DFT results

formula; method; ν of the most intense IR absorption [cm^-1]; integrated molar absorption coefficient of the strongest IR line [km/mol per formula unit]; total integrated infrared absorption intensity per unit volume [km/mol per Å³]; frequency of the highest optical mode at q = 0 neglecting LO–TO splitting [cm^-1]
γ-LiBO2; r²SCAN; 855; 993; 119.39; 969